Calculated properties

At the DFT (r2SCAN) level, arsenopyrite-type FeAsTe shows a volume of 17.9 Å³ per atom.

At the DFT (r2SCAN) level, trigonal WRe3C2 (space group P3m1, No. 156) shows a volume of 11.7 Å³ per atom.

At the DFT (r2SCAN) level, trigonal CaAlSn5 (space group P-3m1, No. 164) shows a volume of 31.3 Å³ per atom.

According to r2SCAN+rVV10, BaSr2PbO (space group P4/mmm) has a volume of 29.1 Å³ per atom.

At the DFT (r2SCAN) level, KSr3AlTiRu2O12 (space group Fd-3m) shows a volume of 11.7 Å³ per atom.

At the DFT (r2SCAN) level, orthorhombic MgPdC (space group Pmmn, No. 59) shows a volume of 14.5 Å³ per atom.

At the r2SCAN+rVV10 level, monoclinic Cu2PSe4F (space group C2/m, No. 12) shows a volume of 21.4 Å³ per atom.

At the r2SCAN+rVV10 level, triclinic Ag2CuO(SeO3) (space group P-1, No. 2) shows a volume of 13.5 Å³ per atom.

At the DFT (r2SCAN) level, tetragonal ScIn3O3 (space group P4/mmm, No. 123) shows a volume of 15.8 Å³ per atom.

At the r2SCAN+rVV10 level, rhombohedral W3S7 (space group R-3m, No. 166) shows a volume of 17.8 Å³ per atom.

According to DFT (r2SCAN), orthorhombic SrIr5Ge3 (space group Cmcm, No. 63) has a volume of 17.6 Å³ per atom.

According to DFT (r2SCAN), tetragonal SrCu4O3 (space group I4_1/amd, No. 141) has a volume of 13.2 Å³ per atom.

According to r2SCAN+U, monoclinic Fe3O2F5 (space group P2_1/c, No. 14) has a volume of 11.6 Å³ per atom.

According to r2SCAN+U, monoclinic BaLaMnF7 (space group P2_1/c, No. 14) has a volume of 14.5 Å³ per atom.

At the r2SCAN+rVV10 level, orthorhombic CoFeSe3 (space group Pca2_1, No. 29) shows a volume of 18.9 Å³ per atom.

At the r2SCAN+rVV10 level, monoclinic Mn2HfSe4 (space group C2/c, No. 15) shows a volume of 22.2 Å³ per atom.